r²SCAN run on SnSb2Se2Te2 in R3m, Li substituting for Sn, 1 in 4 (remark: doubtful: it includes the strain energy of another functional's geometry) finished: energy of substitution = -1.1 eV
SevenNet-l3i5 (machine-learned potential) run on VMoB4 in Pmmm, Nb substituting for V, 1 in 4 finished: energy of substitution = 0.2 eV
PBE+D3(BJ) run on nevskite (BiSe) in P-3m1, Te substituting for Se (site 1 of 3), 1 in 18 finished: energy of substitution = 0.3 eV
DFT-LDA run on InGaO3 in P63/mmc, Ge substituting for Ga, 1 in 6 (remark: doubtful: it includes the strain energy of another functional's geometry) finished: energy of substitution = 1.6 eV